Simulation summary

Compound & Space group & Method & Remark & Energy of mixing from Sr2Pd4As2SbP and Sr2Pd4As2BiP in the P4mm structure [meV/atom] \\
\hline
As$_4$BiP$_2$Pd$_8$SbSr$_4$ & I4mm, No. 107 & MS2 & doubtful: it includes the strain energy of another functional's geometry & 0.694 \\